- YGaAl2N4 in Cm: PET-OMAD-S (machine-learned potential) Voigt–Reuss–Hill shear modulus 53.41 GPa, isotropic Young's modulus in the Voigt–Reuss–Hill (VRH) scheme 143.8 GPa, Voigt-Reuss-Hill Poisson ratio ν_VRH 0.346, polycrystalline P-wave velocity 7.122 km s⁻¹, polycrystalline shear wave velocity 3.452 km s⁻¹, Debye temperature derived from elastic moduli 498.4 K
- Cd₂MgTe₃ in Cmc2₁, at the lattice parameters of MgHg₂Te₃: HSE (remark: without LO-TO splitting) highest-frequency Γ mode without LO–TO splitting 247 cm^-1